{"formula": "Au", "sg": "Fm-3m", "case": "(111) surface, 21.2 Å film", "xc": "PBEsol", "surface formation energy [J/m^2]": 0.98, "experiment": "Au (Fm-3m): mean surface energy = 1.41 J/m² (at melting point, in vacuum, zero creep)"}
{"formula": "TaNbAsP", "sg": "Imm2, orthorhombic", "case": "(010) surface, 3.4 Å thin film", "xc": "PBE", "surface formation energy [J/m^2]": 1.77}
{"formula": "NbReSi", "sg": "P-62m, hexagonal", "case": "(10-10) surface, 17.7 Å thin film", "xc": "PBE", "remark": "doubtful: it includes the strain energy of another functional's geometry", "surface formation energy [J/m^2]": 2.56}
{"formula": "BaPtSi₃", "sg": "I4mm, tetragonal", "case": "(100) surface, 6.6 Å thin film", "xc": "r2SCAN", "remark": "doubtful: it includes the strain energy of another functional's geometry", "surface formation energy [J/m^2]": 0.87}
{"formula": "Ca₂CuO₃", "sg": "Immm, orthorhombic", "case": "(010) surface, 7.6 Å thin film", "xc": "r2SCAN", "remark": "doubtful: it includes the strain energy of another functional's geometry", "surface formation energy [J/m^2]": 1.24}
{"formula": "Pt₂CdSn", "sg": "P-6m2, hexagonal", "case": "(11-20) surface, 8.3 Å thin film", "xc": "r2SCAN", "remark": "doubtful: it includes the strain energy of another functional's geometry", "surface formation energy [J/m^2]": 1.06}
{"formula": "PbSnTe2", "sg": "R-3m", "case": "(11-20) surface, 8.9 Å film", "xc": "PBE", "remark": "doubtful: it includes the strain energy of another functional's geometry", "surface formation energy [J/m^2]": 0.20}
{"formula": "Ge₂N₂O", "sg": "Cmc2₁, orthorhombic", "case": "(110) surface, 14.8 Å thin film", "xc": "PBEsol", "surface formation energy [J/m^2]": 1.41}
{"formula": "NiSi", "sg": "Pmmn, orthorhombic", "case": "(010) surface, 8.2 Å thin film", "xc": "PBE", "remark": "doubtful: it includes the strain energy of another functional's geometry", "surface formation energy [J/m^2]": 1.64}
{"formula": "CaGa₂", "sg": "P6₃/mmc, hexagonal", "case": "(11-20) surface, 4.5 Å thin film", "xc": "r2SCAN", "remark": "doubtful: it includes the strain energy of another functional's geometry", "surface formation energy [J/m^2]": 1.06}
{"formula": "FePd", "sg": "R-3m, rhombohedral", "case": "(11-20) surface, 6.8 Å thin film", "xc": "PBE", "surface formation energy [J/m^2]": 1.68}
{"formula": "δ-AuSn", "sg": "P6₃/mmc, hexagonal", "case": "(10-10) surface, 15.0 Å thin film", "xc": "PBEsol", "surface formation energy [J/m^2]": 0.70}
{"formula": "MgTaNbO₆", "sg": "P-42₁m, tetragonal", "case": "(101) surface, 8.4 Å thin film", "xc": "PBEsol", "surface formation energy [J/m^2]": 1.22}
{"formula": "TaCu", "sg": "P-6m2, hexagonal", "case": "(11-20) surface, 9.8 Å thin film", "xc": "PBE", "surface formation energy [J/m^2]": 1.94}
{"formula": "MoRuGe₂", "sg": "P2₁, monoclinic", "case": "(100) surface, 14.7 Å thin film", "xc": "PBE", "remark": "doubtful: it includes the strain energy of another functional's geometry", "surface formation energy [J/m^2]": 1.97}
{"formula": "ZrHfO4", "sg": "Pmmn", "case": "(010) surface, 3.5 Å film", "xc": "LDA", "surface formation energy [J/m^2]": 1.20}
{"formula": "HfVO₄", "sg": "Cmmm, orthorhombic", "case": "(010) surface, 10.0 Å thin film", "xc": "PET-OMat-S (machine-learned potential)", "surface formation energy [J/m^2]": 0.88}
{"formula": "MgS", "sg": "P6₃mc, hexagonal", "case": "(10-10) surface, 3.5 Å thin film", "xc": "r2SCAN", "remark": "doubtful: it includes the strain energy of another functional's geometry", "surface formation energy [J/m^2]": 0.49}
{"formula": "Mg4Se3Te", "sg": "Cm", "case": "(010) surface, 4.3 Å film", "xc": "PET-OMat-S+D3(BJ) (machine-learned potential)", "surface formation energy [J/m^2]": 0.49}
{"formula": "Ti₃CN₂", "sg": "P-3m1, trigonal", "case": "(10-10) surface, 10.4 Å thin film", "xc": "PBEsol", "surface formation energy [J/m^2]": 3.36}
{"formula": "FeCoPd", "sg": "I4mm, tetragonal", "case": "(100) surface, 5.6 Å thin film", "xc": "EAM (force field)", "surface formation energy [J/m^2]": 1.79}
{"formula": "CoNiSi₂", "sg": "Pmc2₁, orthorhombic", "case": "(010) surface, 11.5 Å thin film", "xc": "r2SCAN", "remark": "doubtful: it includes the strain energy of another functional's geometry", "surface formation energy [J/m^2]": 3.24}
{"formula": "BaTeS2", "sg": "P-421m", "case": "(100) surface, 10.8 Å film", "xc": "MACE-MPA-0+D3(BJ) (machine-learned potential)", "surface formation energy [J/m^2]": 0.54}
{"formula": "wurtzite GaAs", "case": "(11-20) surface, 4.1 Å thin film", "xc": "PET-OMAD-S (machine-learned potential)", "surface formation energy [J/m^2]": 0.53, "experiment": "GaAs (zinc-blende, F-43m): surface energy = 0.86 J/m² ((110) face)"}
{"formula": "Ni3Sb", "sg": "Pmmn", "case": "(100) surface, 4.3 Å film", "xc": "PET-OMat-S (machine-learned potential)", "surface formation energy [J/m^2]": 1.16}
{"formula": "SrPd₂As₂", "sg": "I4/mmm, tetragonal", "case": "(100) surface, 6.5 Å thin film", "xc": "PBEsol", "surface formation energy [J/m^2]": 0.92}
{"formula": "K4PtPd", "sg": "R-3m", "case": "(11-20) surface, 10.7 Å film", "xc": "PET-MAD-S 1.6 (machine-learned potential)", "surface formation energy [J/m^2]": 0.26}
{"formula": "CoNiSi₄", "sg": "Pmmn, orthorhombic", "case": "(100) surface, 3.8 Å thin film", "xc": "r2SCAN", "remark": "doubtful: it includes the strain energy of another functional's geometry", "surface formation energy [J/m^2]": 1.67}
{"formula": "FeAl", "sg": "Pm-3m", "case": "(110) surface, 6.1 Å film", "xc": "PBEsol", "remark": "doubtful: it includes the strain energy of another functional's geometry", "surface formation energy [J/m^2]": 2.44}
{"formula": "wurtzite InSb", "sg": "P63mc", "case": "(10-10) surface, 8.0 Å film", "xc": "PBEsol", "surface formation energy [J/m^2]": 0.37}
{"formula": "VNbO₄", "sg": "I4₁md, tetragonal", "case": "(110) surface, 7.0 Å thin film", "xc": "r²SCAN+rVV10", "remark": "doubtful: it includes the strain energy of another functional's geometry", "surface formation energy [J/m^2]": 1.38}
{"formula": "NiCu₂", "sg": "Fm-3m, cubic", "case": "(111) surface, 6.3 Å thin film", "xc": "MEAM (force field)", "surface formation energy [J/m^2]": 1.01}